Calculated properties

Crystal  Symmetry  Case  Method  Result
In3AlAs4  P-43m  Mo on In's site, an ordered alloy  DD-RSH-CAM  closest molybdenum–arsenic distance, charge state 0 2.53 Å; off-center displacement of Mo (charge state 0) 0.05 Å
CuAu-ordered Ga0.5Al0.5As  P-4m2  Mo_Al, atomically ordered alloy  DFT (r2SCAN)  closest molybdenum–arsenic distance, charge state +1 2.48 Å; off-center displacement of Mo (charge state +1) 0.03 Å; closest molybdenum–arsenic distance, charge state -1 2.44 Å; off-center displacement of Mo (charge state -1) 0.01 Å
zinc-blende BAs  -  Mo_B  DFT (r2SCAN)  closest molybdenum–arsenic distance, charge state +1 2.33 Å; off-center displacement of Mo (charge state +1) 0.19 Å